r2SCAN+rVV10 gives AgMgCdAlS4 in I-4 an energy of formation of -1.05 eV/atom.